Crystal, Space group, Method, Remark, Mixing enthalpy with respect to C2/m K2TeBr4I2 and C2/m Rb2TeBr4I2 [meV per atom]
RbK3Te2Br8I4, Pm, MN15, doubtful: it includes the strain energy of another functional's geometry, 1.323